DFT results

Task: estimate the a mean-field microkinetic model on r²SCAN+rVV10//rev-vdW-DF2 (worse than guessing on published processes) result for thermal ALD of NiAl on Al/Ni-terminated NiAl(110) from Ni(acac)2, then AlH(CH3)2 (doses: 10 Pa for 2 s then 100 Pa for 10 s, with 5 s purges, acac: acetylacetonate) (remark: this model missed its lab check; the model has no sink for the precursor's carbon, so any that stays limits growth; saturation is unsure, as dense layers rebuild the surface; the cycles deposit an excess of the co-reactant's metal, with solid C favoured; the co-reactant alone keeps depositing its own metal).
Answer: net growth per cycle of aluminum at a deposition temperature of 400 °C 36 atoms/nm² and net growth per cycle of nickel at a deposition temperature of 400 °C 0.00 atoms/nm²

Task: estimate the r²SCAN+rVV10 + spin-orbit coupling result for a single O atom adsorbed on a free-standing 2H-WSe2 monolayer at +4% biaxial strain (remark: depends on the cell's size; the same atoms are lower as another defect; such values missed their lab check).
Answer: E(0/-1) - E_VBM 1.19 eV, E_CBM - E(0/-1) -0.23 eV and ε(0/-1) − E_vac -4.07 eV

Task: estimate the DD-PBE0 on HSE06 geometries result for F_O in m-ZrO2 (charge 0, spin 1/2, on the O site with 3 Zr at a mean 2.09 Å, about C1 symmetry, nucleus: Zr with 7 O at 2.06 to 2.29 Å, 5.73 Å from the atom with the most spin).
Answer: Voronoi spin population of the atom 0.009 electrons

Q: What does transition-state theory on rev-vdW-DF2//r²SCAN+rVV10 (no better than guessing on published processes) give for the initial uptake of bis(cyclopentadienyl)ruthenium with no inhibitor on clean Mo(110) surface versus an a-SiO2 surface with 4.1 OH groups per nm² (partial pressure of the precursor: 10 Pa) (remark: this method missed its lab check on sticking probabilities; first steps on ideal surfaces, not a film's selectivity; one patch of a glass that a learned potential made; the slab has a lower form; this approach missed its lab check on selectivity; uptake on Mo(110) may be too high)?
A: The orders of magnitude by which uptake on Mo(110) is faster than on SiO2 at 150 °C is 18.1, the orders of magnitude by which uptake on Mo(110) is faster than on SiO2 at 250 °C is 14.6 and the orders of magnitude by which uptake on Mo(110) is faster than on SiO2 at 350 °C is 12.2.

Task: estimate the ωB97M-V//r²SCAN+rVV10 result for the reaction Al(acac)2* + F* + Hacac(g) → Al(acac)3* + HF(g) at a top Al atom (originally bonded to 4 F and 2 O) on non-crystalline AlOF (for a reconstructed variant of the surface, lateral cell area 1.39 nm²) (remark: not checked against measurements; a state may be metastable; crowded by its periodic images; one site of one small amorphous model).
Answer: energy change on ligand uptake 1.57 eV

Task: estimate the transition-state theory on optB88-vdW//r²SCAN+rVV10 result for the reaction O-H* + HfCl4 → O-HfCl3* + HCl at a full inhibitor layer of bis(dimethylamino)dimethylsilane (bound by SiMe2(NMe2)2 + H* → SiC4H12N* + C2H7N; 1.4 per nm²) on Cu2O(100) with a bridging OH density of 5.6 nm⁻², as a model of the native oxide on Cu (supercell area 1.43 nm², p_gas = 10 Pa) (remark: not checked against measurements; with estimated vibrations).
Answer: log10 of the net turnover frequency in s⁻¹ at 150 °C, neglecting competing reactions 0.5, log10 of the net turnover frequency in s⁻¹ at 250 °C, neglecting competing reactions 2.8 and log10 of the net turnover frequency in s⁻¹ at 350 °C, neglecting competing reactions 2.8

Task: estimate the r2SCAN meta-GGA result for Mn migration by the interstitial mechanism in C (Fd-3m) (path: the lowest for long-range travel, charge +1) (remark: this method missed its lab check).
Answer: volume of migration, defined as +∂E_m/∂p 1.5 Å^3, strain derivative of the migration barrier for biaxial strain in the (001) plane (tensile positive), minimum over orientations -132 meV/%, highest slope of migration energy vs. tensile biaxial strain in the (001) plane among hop orientations -44 meV/%, smallest signed change in migration barrier per unit tensile strain over all orientations, uniaxial stress along [110] -138 meV/% and largest (most positive) strain coefficient of the migration energy among orientations, under uniaxial tension along [110] 70 meV/%

Task: estimate the r2SCAN meta-GGA result for gallium on the silicon sublattice at the Si core of a basal 90° Shockley partial in SiC (P63mc, No. 186) (4H polytype, Burgers vector 1/3⟨1-100⟩, line along ⟨11-20⟩, glide plane (0001), core structure: glide set, with the double-period reconstruction, one defect per 12.3 Å of line) (remark: not checked against measurements).
Answer: charge transition level ε(+1/-1) at the dislocation core, relative to the bulk VBM 0.97 eV and ε(0/-1) − E_VBM in the bulk 0.13 eV

Q: What does B2GP-PLYP-D3(BJ)//ωB97X-D3(BJ) give for the gas-phase dissociative electron attachment e⁻ + Zr(O)H2 → Zr(O)H + H⁻ (remark: not checked against measurements)?
A: The thermodynamic threshold (T = 0 K) is 2.37 eV.

Task: estimate the RPBE//rev-vdW-DF2 result for the reaction OH* → H* + O* on Si-terminated tetragonal MoSi2(112) precovered with 12.1 O per nm² (1.24 nm² cell) (remark: not checked against measurements; the surface itself rearranges; the layer rearranges into a higher form than its reference, and a lower one may exist; the layer has a lower arrangement that the search missed; may include a further rebuilding of the surface).
Answer: Δ_rE for separately adsorbed species 0.75 eV

Q: What does HSE06+D3(BJ)//r²SCAN+rVV10 give for Ag_4 on the (101) face of α-cristobalite SiO2, single silanol number 4.9 OH/nm² (no reaction with the surface) (remark: the same calculation in r2SCAN+rVV10 missed its lab check; may include a change of the surface itself)?
A: The energy of the heaped or upright form less the flat-lying form is -0.01 eV.

Q: What does r²SCAN+rVV10 give for an F atom (bonded to C; one of 6 alike) of intact adsorbed hexafluoroacetylacetone (enol) on Ir(111) slab with a p(2×2) array of O adatoms in threefold fcc positions (¼ monolayer) (adsorption density 0.98 nm⁻²) (remark: a bond of the surface opens)?
A: The d_F-C is 1.35 Å and the height h above the top non-H atom of the adsorbate-free slab is 2.0 Å.

Q: What does PBE0-D3(BJ) give for the gas-phase reaction Ru(acac)2(cod) → Ru(acac)(cod) + acac (acac: acetylacetonato, cod: 1,5-cyclooctadiene) (remark: not checked against measurements)?
A: The BDE at 298 K is 267.9 kJ mol⁻¹ and the entropy of reaction at 298 K and 1 bar is 239 J/(mol K).

Task: estimate the PBE0-D3(BJ)//ωB97X-D3(BJ) result for the gas-phase ion-pair formation e⁻ + Si2Me6 → SiMe3⁺ + SiMe3⁻ + e⁻ (remark: not checked against measurements).
Answer: thermodynamic threshold (T = 0 K) 8.81 eV

Q: What does r2SCAN meta-GGA give for an O atom (bonded to 1 Ga and 3 Zn at 1.95 to 2.07 Å) in amorphous indium gallium zinc oxide with an atomic ratio of In:Ga:Zn = 3:1:2 (no defects, quench #7) (remark: such values missed their lab check; a learned potential made the glass)?
A: The ¹⁷O C_Q is -3.15 MHz and the electric field gradient asymmetry parameter is 0.39.

Q: What does B2GP-PLYP-D3(BJ)//ωB97X-D3(BJ) give for the ionizing electron–MoF(OH) collision producing MoF + OH⁺ + 2e in the gas phase (remark: not checked against measurements)?
A: The thermodynamic threshold (T = 0 K) is 17.17 eV.